Computed values

## interstitial H defect near the a-SiO2/β-Ga2O3 interface with (-201) orientation, 1.6 Å into the amorphous SiO2 from interface 2, bonded to 1 O at charge +1, bonded to 1 Ga at charge -1
HSE results
remark: one site in one model; its depth differs with its charge; this method missed its lab check
transition level above valence band of β-Ga2O3 (+1/-1): 4.11 eV
transition level below conduction band of β-Ga2O3 (+1/-1): 0.08 eV
transition level above valence band of amorphous SiO2 (+1/-1): 4.52 eV
transition level below conduction band of amorphous SiO2 (+1/-1): 2.95 eV

## V_O + 2H defect close to the β-Ga2O3(-201)/amorphous Al2O3 interface, 3.1 Å into the amorphous Al2O3 from interface 1
HISS results
remark: one site in one model; a metastable level in HSE06; its depth differs with its charge; the same calculation in HSE06 missed its lab check
transition level above valence band of β-Ga2O3 (+3/+2): 1.79 eV